1. homogeneous gas-phase protolytic reaction between RhCl(CO)$_{2}$ and CH$_{3}$CH$_{2}$OH producing Rh(CH$_{3}$CH$_{2}$O)(CO)$_{2}$ and HCl: r2SCAN-D4//ωB97X-D3(BJ) (remark: the same calculation in ωB97M-V missed its lab check on transition metals' reaction enthalpies) reaction enthalpy at 298 K 40.1 kJ/mol
2. intermediate of the gas-phase addition Mo((CH3)3CN)2(N(CH3)2)2 + BH3 → MoH(BH2NC(CH3)3)((CH3)3CN)(N(CH3)2)2, singlet state, old and new bonds both present: r2SCAN-D4//ωB97X-D3(BJ) (remark: not checked against measurements) enthalpy at 298 K relative to the separated reactants -150.6 kJ/mol
3. aqueous cleavage of the Hf-N bond of Hf(NH2)3-NHHf(NH2)3 (a cluster model of a nitrogen-rich nitride of Hf) by H2O2 (keeping its O-O bond), 3 additional explicit waters, etchant concentration 1 mol/L, via initial coordination of the entering group to the metal: ωB97M-V/SMD//B3LYP-D4 (remark: this method missed its lab check; in ωB97M-V/SMD it lies below a neighboring minimum, so is no barrier from that side; includes the metal's uptake of water; the metal may hold too few waters; forms with a further bridge, which can be much lower, were left out) Gibbs energy of the first transition state relative to the separated reactants (Hf-O forms, 25 °C) -332.2 kJ/mol
4. tantalum disilicide in P6$_{2}$22, No. 180, vacancy-mediated migration of Ir, on the Si sublattice, in a pair with one Si vacancy: r²SCAN Bader charge of Ir (at the transition state) -1.53 e, magnetic moment of Ir (at the transition state) 0 μB, relaxation volume (at the transition state) 5.7 Å³, shortest Ir-Si distance (at the transition state) 2.41 Å, shortest Ir-Ta distance (at the transition state) 2.66 Å
5. rutile tin(IV) oxide in P4$_{2}$/mnm, No. 136, Cd substitutional on Sn (Cd$_{Sn}$), charge -1, spin 1/2, about C2h symmetry, nucleus: O with 2 Sn at 2.04 Å and 1 Cd at 2.15 Å, with the most spin, mean of 2 alike: HSE06 principal ¹⁷O hyperfine value (smallest in size) -2.33 MHz, principal ¹⁷O hyperfine value (middle in size) -3.53 MHz, principal ¹⁷O hyperfine value (largest in size) -131 MHz, core-polarization part of the isotropic ¹⁷O hyperfine coupling 36.4 MHz
6. hexagonal La2O3 in P-3m1, N on O's site next to Zr on La's site, charge +3, spin 1/2, on the O site with 4 La at a mean 2.39 Å, about C1 symmetry, nucleus: O with 1 Zr at 2.17 Å and 3 La at 2.38 to 2.47 Å, 2.81 Å from the atom with the most spin: r2SCAN on HSE06 geometries (remark: in a test radical the isotropic part was over 25% off the all-electron value) isotropic ¹⁷O hyperfine coupling a -8.44 MHz, axial ¹⁷O hyperfine coupling b (A∥ = a + 2b) -4.24 MHz
7. a-In–Ga–Zn–O with cation ratio In:Ga:Zn = 5:1:6, Zn atom (bonded to 4 O; 2.88 Å from the defect) at an O vacancy (charge +2; the missing O was bonded to 2 In and 2 Zn; nearest metals In at 2.2 Å, Zn at 2.5 Å, Zn at 2.5 Å, Zn at 2.9 Å and Zn at 3.2 Å): HSE06 on r2SCAN geometries (remark: such values missed their lab check; a learned potential made the glass; includes a lasting rearrangement of the glass) quadrupole coupling C_Q of ⁶⁷Zn -14.2 MHz
8. zinc-blende indium monophosphide, S–P complex (S$_{P}$–P$_{In}$), charge +1, C3v symmetry, local vibrational mode: the 2nd highest of 6 found about its light atoms: r²SCAN (remark: further local modes may be missing) share of the mode's kinetic energy (on the defect's P) 0.27, share of the mode's kinetic energy (on a P 2.27 Å from the defect's P, the highest in share of 3 such) 0.21, share of the mode's kinetic energy (on a P 2.27 Å from the defect's P, the 2nd highest in share of 3 such) 0.20, share of the mode's kinetic energy (on a P 2.27 Å from the defect's P, the 3rd highest in share of 3 such) 0.20, angle of the motion from a ⟨111⟩ direction (for the defect's P) 1 degrees
9. extra Ta atom in organosilicate glass (SiCOH), CH$_{2}$ bridge fraction 25%, q = 0, cell-to-cell mean: r²SCAN (remark: not checked against measurements; the glass is a bond-switching model; a lower path may be missing) barrier to migrate 10 Å from its lowest site 3.45 eV
10. Ti5Si3 in P63/mcm, Bi migration by the vacancy mechanism, on Ti's site, paired with a vacancy of Ti: RPBE on r2SCAN geometries (remark: not checked against measurements; activation energies built on it missed their lab check) migration barrier (along [001]) 2.29 eV, upper bound on the migration barrier (in all three dimensions) 3.39 eV, top of the highest hop in which the guest moves (above the lowest guest-vacancy pair) 2.29 eV
11. initially adsorbate-free Mo(110) slab with H added at an areal density of 28.6 nm⁻², recoil ejection of H from the surface, outward normal impulse on an outermost hydrogen atom bound to 1 surface molybdenum atom, 0.84 nm² simulation cell at 0 K: r2SCAN molecular dynamics (remark: not checked against measurements) outward kinetic energy left to the H once it has escaped (estimated after a recoil of 2.838 eV) 0.08 eV, outward kinetic energy left to the H once it has escaped (estimated after a recoil of 4.105 eV) 1.36 eV
12. HfZrO4 in Pc, W on Hf's site, polar orthorhombic phase, Hf and Zr in alternate (001) planes, charge -1, spin 3/2, about C1 symmetry, nucleus: Zr with 7 O at 2.05 to 2.29 Å, 3.42 Å from the atom with the most spin: HSE06 (remark: hardly checked against measurements for such a metal; the isotropic part is numerically unsure by about 3 MHz; the isotropic part lacks core polarization) principal ⁹¹Zr hyperfine value (smallest in size) -3.66 MHz, principal ⁹¹Zr hyperfine value (middle in size) -4.11 MHz, principal ⁹¹Zr hyperfine value (largest in size) -4.73 MHz